Computed values

tetragonal Ca2ScMn6Si6 (No. 139)
functional: DFT (r2SCAN)
average Bader volume per Ca atom: 13.0 Å3
average Bader volume per Sc atom: 12.2 Å3
average Bader volume per Mn atom: 14.1 Å3
average Bader volume per Si atom: 21.5 Å3

MgRu2As2 (I4/mmm)
functional: DFT (r2SCAN)
average Bader volume per Mg atom: 7.1 Å3
average Bader volume per Ru atom: 20.1 Å3
average Bader volume per As atom: 18.9 Å3

hexagonal Hf2TaZn6 (No. 191)
functional: DFT (r2SCAN)
average Bader volume per Hf atom: 15.3 Å3
average Bader volume per Ta atom: 17.1 Å3
average Bader volume per Zn atom: 16.0 Å3

rhombohedral Sc2PTe2 (No. 166)
functional: r²SCAN+rVV10
average Bader volume per Sc atom: 11.0 Å3
average Bader volume per P atom: 28.2 Å3
average Bader volume per Te atom: 38.1 Å3

orthorhombic Pd3PtB (No. 71)
functional: DFT (r2SCAN)
average Bader volume per Pd atom: 15.5 Å3
average Bader volume per Pt atom: 17.1 Å3
average Bader volume per B atom: 5.4 Å3

orthorhombic Sb2Te2S (No. 62)
functional: r²SCAN+rVV10
average Bader volume per Sb atom: 25.6 Å3
average Bader volume per Te atom: 39.5 Å3
average Bader volume per S atom: 28.8 Å3

tetragonal La3MoN5 (No. 140)
functional: DFT (r2SCAN)
average Bader volume per La atom: 18.9 Å3
average Bader volume per Mo atom: 11.1 Å3
average Bader volume per N atom: 14.7 Å3

rhombohedral Y3Ir2 (No. 148)
functional: DFT (r2SCAN)
average Bader volume per Y atom: 16.8 Å3
average Bader volume per Ir atom: 33.4 Å3

BaSr2O (Fd-3m)
functional: r²SCAN+rVV10
average Bader volume per Ba atom: 74.9 Å3
average Bader volume per Sr atom: 36.9 Å3
average Bader volume per O atom: 22.5 Å3

tetragonal Zr2Re (No. 136)
functional: DFT (r2SCAN)
average Bader volume per Zr atom: 16.7 Å3
average Bader volume per Re atom: 25.4 Å3

hexagonal CaZnOSe (No. 186)
functional: DFT (r2SCAN)
average Bader volume per Ca atom: 13.3 Å3
average Bader volume per Zn atom: 13.2 Å3
average Bader volume per O atom: 17.8 Å3
average Bader volume per Se atom: 30.5 Å3

rhombohedral Am6ZrO12 (No. 148)
functional: DFT (r2SCAN)
average Bader volume per Am atom: 17.1 Å3
average Bader volume per Zr atom: 10.4 Å3
average Bader volume per O atom: 13.7 Å3

CeP5 (P21/m)
functional: DFT (r2SCAN)
average Bader volume per Ce atom: 20.9 Å3
average Bader volume per P atom: 21.2 Å3

orthorhombic ordered Ta0.75Nb0.25C (No. 65)
functional: DFT (r2SCAN)
average Bader volume per Ta atom: 10.7 Å3
average Bader volume per Nb atom: 10.8 Å3
average Bader volume per C atom: 11.6 Å3

tetragonal LaRhAl5 (No. 123)
functional: DFT (r2SCAN)
average Bader volume per La atom: 21.6 Å3
average Bader volume per Rh atom: 37.0 Å3
average Bader volume per Al atom: 15.3 Å3

tetragonal In3SnSe4 (No. 139)
functional: r²SCAN+rVV10
average Bader volume per In atom: 21.1 Å3
average Bader volume per Sn atom: 22.5 Å3
average Bader volume per Se atom: 29.2 Å3